{"formula": "NiMg3", "sg": "Pnma", "xc": "r2SCAN", "states at the Fermi level per eV per atom of its element (Ni 3d)": 0.43}